1. first transition state in the aqueous cleavage of the Ge-O bond of Ge(OH)3-OSiH3 (a cluster model of SiGe's oxide) by HF2⁻, 4 further explicit waters, etchant at 1 mol/L, associative path; at this point: Ge-F forms: B3LYP-D4/C-PCM Ge-O distance (bond to the leaving group) 1.788 Å, magnitude of the imaginary frequency 104 cm-1, Ge-F distance (forming bond) 2.423 Å, angle between the forming bond and the bond to the leaving group 171 degrees
2. AlP (aluminium phosphide) (F-43m, no. 216), Si on P's site at the P core of the 30° Shockley partial, Burgers vector 1/6⟨112⟩, line along ⟨110⟩, glide plane (111), core structure: glide set, with its core atoms paired along the line, one defect per 15.5 Å of line: dielectric-dependent r2SCAN hybrid on r2SCAN geometries (remark: the same calculation in r2SCAN missed its lab check in Si; includes the potential of a charged line, which depends on the cell) binding energy to the dislocation (positive if they attract, charge -1) 1.18 eV
3. h-boron nitride (P63/mmc, no. 194), H–N defect pair (H_i–N_B), at the measured lattice, charge 0, spin 1/2, about Cs symmetry, nucleus: N with 1 H at 1.00 Å and 2 B at 1.42 Å, 2.41 Å from the atom with the most spin: DD-PBE0 on HSE06 geometries (remark: the sign means little, as η is near 1) quadrupole coupling eQVzz/h of ¹⁴N 1.81 MHz
4. reaction NH3* + Cl* → NH2* + HCl* on Si/Ti-terminated C54-TiSi2(131) (axes a < b < c): harmonic transition-state theory on optB88-vdW//rev-vdW-DF2 (remark: the same calculation in rev-vdW-DF2 missed its lab check on barriers; freeing the products takes more than this barrier; a reactant or product has no intact minimum) log10 of the forward rate constant in s⁻¹ (200 °C, per site at unit coverages) -10.4, log10 of the forward rate constant in s⁻¹ (300 °C, per site at unit coverages) -6.5, log10 of the forward rate constant in s⁻¹ (400 °C, per site at unit coverages) -3.7
5. SiH3Cl(ads) → SiH2Cl(ads) + H(ads) on iPr-amd-precovered (1.3 nm⁻²) Co/Si-terminated CoSi(100), 1.56 nm² cell, iPr-amd: N,N'-diisopropylacetamidinate: rev-vdW-DF2 Si-H distance in the transition state (breaking bond) 2.53 Å, magnitude of the transition state's imaginary frequency (rigid slab) 456 cm-1, net Bader charge on the adsorbate in the transition state -0.39 e, zero-point correction to the forward barrier -0.07 eV
6. clean (111) surface of iridium, C atom (in C4H12N2Si; bonded to 3 H and N; one of 4 alike) of reacted SiH2(NMe2)2 (split into C4H12N2Si (on Ir) and 2 × H (on Ir)), coverage 0.98 per nm²: PBEsol ΔSCF on r2SCAN+rVV10 geometries (remark: its lab check passed, but had no case like this; other products may be lower; the hole is probably overscreened in this small cell; a charge-transfer final state, so the main line may lie higher) core-level C 1s binding energy (from the Fermi level, calibrated to one measured line) 285.64 eV
7. gaseous Y(allyl)3, name: tris(allyl)yttrium: PBE0-D3(BJ)//ωB97X-D3(BJ) (remark: not checked against measurements) vertical ionization energy 7.11 eV, adiabatic ionization energy 6.96 eV, adiabatic electron affinity 0.42 eV, anion vertical detachment energy 0.54 eV
8. process Hf(NH)I4(a) → Hf(HI)NI3(a) at the Hf/N-terminated HfN(100) surface: rev-vdW-DF2 (remark: this method puts whole depositions too far uphill) reaction energy (each species adsorbed separately) 1.98 eV
9. chlorine at the Σ9 (221)[1-10] symmetric tilt grain boundary in bcc tungsten, one solute atom per 0.90 nm²: DFT-PBEsol (remark: only its sign in r2SCAN was checked against measurements) Rice-Wang change in the work of separation per solute atom (negative if embrittling) (solute at its most stable site on either fracture surface) -4.05 eV
10. outward diffusion of F at the Mo(111) surface, 1.9 F atoms/nm², from its most stable site up to 2.15 Å deep to that on the surface: r2SCAN+rVV10 on rescaled rev-vdW-DF2 geometries (remark: not checked against measurements) overall barrier (without zero-point energy) 0.94 eV
11. zinc-blende gallium(III) phosphide, Er incorporated on the Ga sublattice (Er_Ga): DD-RSH-CAM (remark: a further charge may be stable) only stable charge 0.00 e
12. amorphous In-Ga-Zn oxide (In:Ga:Zn = 3:1:1), O atom (neighbours Zn at 1.96 Å (which has 3 O), Ga at 1.97 Å (5 O), In at 2.26 Å (6 O), In at 2.28 Å (5 O)), defect-free, quenched sample 8, 1 eV broadening, energy scale calibrated to ZnO's measured peak: LAK with a full core hole on r2SCAN geometries (remark: not checked against measurements; a learned potential made the glass) peak cross-section of the O K-edge absorption (1st of 2 peaks) 1.16 Mb, peak cross-section of the O K-edge absorption (2nd of 2 peaks) 0.73 Mb
13. α-aluminium oxide, Si–C defect pair (Si_Al–C_O), in its lowest form at each charge: DD-r2SCAN (remark: not checked against measurements) transition level above valence band (+1/0) 4.25 eV, pressure coefficient of the transition level's height above the valence band (+1/0) 2 meV/GPa, pressure coefficient of the transition level's depth below the conduction band (+1/0) 49 meV/GPa
14. bare monoclinic-phase ZrO2 (-111) substrate, surface Zr atom (bonded to 6 O, and to N of the adsorbate; 0.9 Å below the adsorbate-free surface's top heavy atom; one of 2 alike) beside intact adsorbed Sn(NMe2)4, coverage 0.75 per nm²: HSE06 ΔSCF on r2SCAN+rVV10 geometries (remark: its lab check passed, but had no case like this; its calibration, in a metal, may not carry over; less sure, as electrons probably drifted into a level that the hole pulls down; less sure for a transition metal in a compound) core-level Zr 3d5/2 binding energy (from the vacuum level of the adsorbate-free surface, calibrated to one measured line) 186.53 eV
15. a-InGaO (In:Ga = 1:2), O atom (bonded to 2 In and 1 Ga; 2.64 Å from the defect) at interstitial H (charge +1; as a hydroxyl; nearest metals Ga at 2.5 Å, Ga at 2.7 Å, Ga at 2.7 Å, In at 2.7 Å and Ga at 3.3 Å): HSE06 on r2SCAN geometries (remark: such values missed their lab check; a learned potential made the glass) quadrupole coupling C_Q of ¹⁷O 6.00 MHz
16. a-GaZnO (Ga:Zn = 5:1), O atom (of a hydroxyl; neighbours Ga at 1.89 Å (which has 4 O), Zn at 2.02 Å (4 O), Zn at 2.20 Å (5 O); H at 1.007 Å; 1.01 Å from the defect) at interstitial H (charge +1; as a hydroxyl; nearest metals Ga at 2.4 Å, Zn at 2.5 Å, Zn at 2.5 Å, Ga at 2.6 Å and Ga at 2.8 Å): HSE06 on r2SCAN geometries (remark: such values missed their lab check; a learned potential made the glass) quadrupole coupling C_Q of ¹⁷O -3.57 MHz, field-gradient asymmetry η 0.62